Calculated properties

compound, space group, method, result
Ruddlesden-Popper Ba2SnO4, I4/mmm, r2SCAN+rVV10, elongation of the crystal's equilibrium form 1; flatness of the equilibrium crystal shape 1.49; largest {hkl} Wulff area fraction 44 %; average surface energy γ_avg of the Wulff particle 0.99 J/m^2; nanoparticle formation energy (size 5 nm) -2.558 eV atom⁻¹; equilibrium morphology sphericity 0.864
tetragonal Li2Ti2Sb2O, "I4/mmm, tetragonal", r2SCAN+rVV10, elongation of the crystal's equilibrium form 1; flatness of the equilibrium crystal shape 2.26; largest {hkl} Wulff area fraction 50 %; average surface energy γ_avg of the Wulff particle 0.736 J/m^2; nanoparticle formation energy (size 5 nm) -1.187 eV atom⁻¹; equilibrium morphology sphericity 0.82
cubic RbNi2F6, "Fd-3m, cubic", r2SCAN, elongation of the crystal's equilibrium form 1; flatness of the equilibrium crystal shape 1; average surface energy γ_avg of the Wulff particle 0.598 J/m^2; nanoparticle formation energy (size 5 nm) -2.314 eV atom⁻¹; equilibrium morphology sphericity 0.95
LaVO4, I41/a, r2SCAN, elongation of the crystal's equilibrium form 1; flatness of the equilibrium crystal shape 1.2; largest {hkl} Wulff area fraction 46 %; average surface energy γ_avg of the Wulff particle 0.84 J/m^2; nanoparticle formation energy (size 5 nm) -3.178 eV atom⁻¹; equilibrium morphology sphericity 0.936
orthorhombic Ca3Au3In, "Pnma, orthorhombic", r2SCAN+rVV10, elongation of the crystal's equilibrium form 1.06; flatness of the equilibrium crystal shape 1.02; largest {hkl} Wulff area fraction 21 %; average surface energy γ_avg of the Wulff particle 0.98 J/m^2; nanoparticle formation energy (size 5 nm) -0.612 eV atom⁻¹; equilibrium morphology sphericity 0.97
LaRhO3, Cmcm, r2SCAN, elongation of the crystal's equilibrium form 1.34; flatness of the equilibrium crystal shape 1.03; largest {hkl} Wulff area fraction 42 %; average surface energy γ_avg of the Wulff particle 1.36 J/m^2; nanoparticle formation energy (size 5 nm) -2.186 eV atom⁻¹; equilibrium morphology sphericity 0.91
tetragonal Ba3Ru2O7, "I4/mmm, tetragonal", r2SCAN, elongation of the crystal's equilibrium form 1; flatness of the equilibrium crystal shape 1.986; largest {hkl} Wulff area fraction 51 %; average surface energy γ_avg of the Wulff particle 0.71 J/m^2; nanoparticle formation energy (size 5 nm) -2.099 eV atom⁻¹; equilibrium morphology sphericity 0.81
hexagonal Sc6FeTe2, "P-62m, hexagonal", r2SCAN, elongation of the crystal's equilibrium form 1.461; flatness of the equilibrium crystal shape 1; largest {hkl} Wulff area fraction 62 %; average surface energy γ_avg of the Wulff particle 0.93 J/m^2; nanoparticle formation energy (size 5 nm) -0.485 eV atom⁻¹; equilibrium morphology sphericity 0.91